{"compound": "ordered Ti0.0625Zr0.9375", "space_group": "Pm-3m, no. 221", "method": "r2SCAN", "average volume per atom [Å3/atom]": 23}
{"compound": "Fe4CoPd2Ni", "space_group": "I4/mmm", "system": "-1.2% biaxial strain in the (001) plane", "method": "PBEsol", "average volume per atom [Å3/atom]": 12}